DFT results

When Pd on the Hf site in rock-salt hafnium nitride (1 out of 16) is calculated with r2SCAN meta-GGA (remark: doubtful), the substitution energy E<sub>sub</sub> is 3.87 eV.